Computed values

We ran AM05 on the (101̄0) face of rhombohedral GaMg₂ (#155) (film thickness 7.7 Å) (remark: doubtful: it includes the strain energy of another functional's geometry) and found that its specific surface energy is 0.82 J/m2.
When substitutional N on the O site (N_O) (next to 3 Sc and 1 Zn) in rhombohedral GaZnScO₄ (#160) (substitution level 1/16) is calculated with SevenNet-l3i5 (machine-learned potential), the substitutional energy is 5.21 eV.
When a neutral N self-interstitial (Nᵢ) in trigonal MoTaCN (#156) (32 atoms/cell) is calculated with LDA, the DOS near E_F (about ±0.4 eV) is 0.329 states/eV per atom.
We ran r2SCAN on substitutional S on the Br site (S_Br) (next to 3 Pb) in a sheet of Pb₂CaBr₆ (substitution level 1/18) and found that its valence band maximum below the vacuum level is 7.03 eV.
When the (110) face of tetragonal Sn₃ZnMg₄ (#123) (film thickness 11.3 Å) is calculated with r2SCAN, the E_vac − E_F is 3.90 eV.
We ran r²SCAN+SOC on a neutral vacancy on the Al sublattice (V_Al) (site 2 of 2) in monoclinic Al₆Ag₆Ca (#12) (26 atoms/cell) and found that its DOS near E_F (about ±0.4 eV) is 0.293 states/eV per atom.
When the (010) face of monoclinic Cu₃Ni₂Pt (#8) (film thickness 7.8 Å) is calculated with HSE06 (remark: doubtful), the E_vac − E_F is 4.25 eV.
We ran PBEsol on a neutral In self-interstitial (Inᵢ) in triclinic Ga₅InP₃Sb₃ (#1) (24-atom supercell, referenced to the pure elements) (remark: doubtful) and found that its defect formation energy is 2.03 eV.
We ran r2SCAN on the (110) face of tetragonal Ta₂NbV₂C₅ (#139) (film thickness 6.5 Å) and found that its DOS near E_F (about ±0.2 eV) is 0.459 states/eV per atom.
We ran r2SCAN on substitutional Mn on the Ni site (Mn_Ni) in hexagonal NiCuO₂ (#194) (substitution level 1/8) and found that its DOS near E_F (about ±0.4 eV) is 0.367 states/eV per atom, its degree of spin polarisation around E_F is 91.90 %, its cell spin magnetic moment is 11 μ_B and its largest on-site spin moment is 2.955 μ_B.
We ran HSE06 on cubic Co₃Fe₅ (#229) and found that its net magnetization is 2.45 μB/atom.
When a neutral O vacancy (site 1 of 4) in NaScAs2O7 (C2) (33-atom cell, from the pure elements) is calculated with HSE06, the defect formation energy is 3.08 eV.